Calculations on the platinum fluoride PtF4 (#43) with r2SCAN (remark: signs depend on the cell's orientation) yield an electro-optic coefficient r51 of 3.96 pm/V, an electro-optic coefficient r13 of 3.58 pm/V, an electro-optic coefficient r42 of 3.04 pm/V, an electro-optic coefficient r23 of 2.95 pm/V and an electro-optic coefficient r33 of -1.39 pm/V.